La on Ti's site in a stack of monoclinic HfO2(010) between TiN(001) electrodes, site coordinated to 5 N and 1 O, 1.0 Å from the electrode's surface plane at interface 1, 9.4×10¹³ cm⁻²
functional: HSE06
remark: one site in one model; includes a wider rearrangement of the stack; a hybrid's energy for a metal is a doubtful reference; not checked against measurements
energy to form the defect with electrons exchanged at the electrode Fermi level and atoms with dhcp lanthanum and hcp titanium: 0.81 eV

Al on Zr's site in a stack of amorphous ZrO2 between TiN(001) electrodes with 5.2 more O per nm², amorphous ZrO2 region, 8.4 Å away from the last atomic plane of the electrode at interface 1, bonded to 6×O, 8.6×10¹³ cm⁻²
functional: LAK
remark: one site in one model; includes a wider rearrangement of the stack; not checked against measurements
E_form at the electrode's EF, chemical potentials from fcc Al and hcp Zr: 2.03 eV